DFT results

With DFT (r2SCAN), we obtain for CuMnS4 (P2_1/c, No. 14) a resistivity times mean free path along worst axis of 26.8 ×10⁻¹⁶ Ω m² and a spin polarisation of current of 78 %.

Calculations on CaCu5-type YbNi5 with DFT (r2SCAN) yield a resistivity times mean free path along worst axis of 10.6 ×10⁻¹⁶ Ω m² and a spin polarisation of current of 38 %.

With r2SCAN+rVV10 shifted to the HSE06 gap, we obtain for ZnInAsTe (R3m, No. 160) a refractive index at 589 nm (across c) of 3.45 and a refractive index at 589 nm (along c) of 3.44.

Calculations on MnCo3 (I4/mmm) with DFT (r2SCAN) yield a volume of 12 Å³/atom.